First-principles data

BEEF-vdW gives orthorhombic NbW₅Mo₆ (space group Immm, No. 71) a theoretical band gap of 0.00 eV.
r2SCAN predicts that tetragonal ZrSnSe₂S₂ (space group P4̄, No. 81) (+0.8% biaxial strain in the (110) plane) has a theoretical band gap of 1.37 eV.
HSEsol gives orthorhombic manganese sulfate (space group Cmcm, No. 63) (-2.4% biaxial strain in the (001) plane) a theoretical band gap of 4.82 eV.
HSEsol gives CrMoB4 (space group P6/mmm) a theoretical band gap of 0.00 eV.